Simulation summary

MACE-MPA-0+D3(BJ) (machine-learned potential) predicts that MgTe (No. 186) (remark: without LO-TO splitting) has a highest zone-center phonon of 265 cm-1.
PBE predicts that In2Ga3N2As3 (No. 44) (+0.5% [100] uniaxial strain) has a volume of 20.3 Å³/atom.
optB88-vdW gives CaZnO2 (No. 115) a lowest optical phonon at the zone centre (negative if imaginary) of 185.5 cm⁻¹.
PBEsol+U predicts that Ba2TiPbO6 (Fm-3m) has a lowest optical phonon at the zone centre (negative if imaginary) of -44.01 cm⁻¹.
LDA gives SbVC2 (No. 186) a theoretical band gap of 0.00 eV.
PBE predicts that AgCuSn2 (No. 187) has a formation energy of 0.01 eV/atom.
PBEsol predicts that ZrLiPb2 (No. 129) has a volume of 22.0 Å³/atom.
PBEsol predicts that TaNbC2 (C2/m) has a volume of 11.0 Å³/atom.
r2SCAN gives calcite-type MnCO3 (+1% biaxial strain parallel to (10-10)) a largest spin moment on one atom of 4.568 μB, an energy relative to the unstrained cell of 0.883 meV/atom and a mean in-plane stress, positive in tension of 1.659 GPa. As measured, unstrained MnCO3 (calcite, R-3c) has an ordered moment of 5 μB (for Mn).
revPBE gives Zr2Si (No. 140) (+4.5% biaxial strain parallel to (001)) a theoretical band gap of 0.00 eV. Experimentally, unstrained Zr2Si (tetragonal, I4/mcm) has a band gap of 0 eV (metallic, no gap).
PBEsol gives Th3Ge2 (P4/mbm) (-1.5% biaxial strain in the (001) plane) a density of states within about 0.2 eV of the Fermi level of 0.863 states/eV per atom, an energy relative to the unstrained cell of 5.465 meV/atom and a mean in-plane stress, positive in tension of -2.200 GPa.
r²SCAN+rVV10 predicts that ScTi6Nb (P-6m2) has a density of states within about 0.2 eV of the Fermi level of 0.959 states/eV per atom.
PBE predicts that lonsdaleite Si (remark: doubtful: it includes the strain energy of another functional's geometry) has an energy relative to the Ia-3 structure of -147.0 meV/atom.
r²SCAN+rVV10 gives 1T-TiSe2 (+1.6% biaxial strain parallel to (0001)) a lowest optical phonon at the zone centre (negative if imaginary) of 128.4 cm⁻¹.
HSE06@PBE gives beta-HGaO2 (No. 31) (+2% biaxial strain parallel to (001), zero out-of-plane strain) a theoretical smallest direct gap of 4.633 eV. When HGaO2 (α, Pnma) is measured, the optical gap is 5.27 eV (direct allowed transition, sol-gel dip-coated film on quartz, UV-VIS absorption).
PBE predicts that wurtzite CdTe (No. 186) (remark: doubtful) has a static dielectric constant of 12.5. As measured, CdTe (phase not stated) has a static permittivity of 10.6 (297 K, component 11, from infrared measurement).
optB88-vdW gives rocksalt HfN (-1.2% biaxial strain parallel to (001)) a density of states within about 0.2 eV of the Fermi level of 0.293 states/eV per atom, a mean Fermi velocity of 11.18 10⁵ m/s, an energy relative to the unstrained cell of 7.204 meV/atom and a mean in-plane stress, positive in tension of -8.741 GPa.
GLLB-SC predicts that Zn6S5Se (P3m1) (-2% biaxial strain in the (0001) plane) has a theoretical band gap of 2.83 eV.
PET-OMAD-S (machine-learned potential) gives Ga5AlBi6 (P3m1) a formation energy of 0.07 eV/atom.
r2SCAN gives MgMo4Al (No. 12) (+2.4% biaxial strain parallel to (001), zero out-of-plane strain) a mean distance to the nearest neighbour of 2.708 Å, a shortest distance from Mg to its first shell of neighbours of 2.907 Å and a longest distance from Mg to its first shell of neighbours of 3.335 Å.
WC gives Ba5Bi3 (P63/mcm) (+1% uniaxial strain along [1-100]) (remark: doubtful) a density of states within about 0.4 eV of the Fermi level of 0.379 states/eV per atom.
r2SCAN gives YGaO3 (No. 156) a theoretical band gap of 1.60 eV.
PBE gives V2WTiO8 (No. 6) a formation energy of -2.44 eV/atom.
optB88-vdW predicts that Sn2CO6 (C222) (at 6 GPa) has a theoretical band gap of 1.78 eV.